Computed values

Calculations on tetragonal AgIr [P4/mmm] with DFT-PBE (remark: doubtful) yield an electronic density of states near the Fermi level (within about 0.4 eV) of 1.235 states/eV per atom, a (ρλ)_avg over directions of 6.016 10⁻¹⁶ Ω m², a (ρλ)_ab of 4.828 10⁻¹⁶ Ω m² and a ρ_0 × λ (∥ c) of 11.85 10⁻¹⁶ Ω m².

Calculations on trigonal Mg2CdZnS4 [P3m1] with DFT-PBE yield a static dielectric constant of 8.

Calculations on the (0001) face of rhombohedral GaAlO3 [R-3] (slab thickness = 8.9 Å) with PBE+D4 (remark: doubtful: it includes the strain energy of another functional's geometry) yield a specific surface energy of 1.4 J/m^2.

Calculations on a neutral missing phosphorus atom (v_P) in trigonal InAlPAs [P3m1] (vs. pure elements, 36 atoms/cell) with DFT-PBEsol yield an E_form of 3.1 eV.